First-principles data

## half-Heusler BiMgNi
r²SCAN results
remark: +1.05 eV on another face
E_ads(H) − E_ads(S) (r2SCAN): 1.68 eV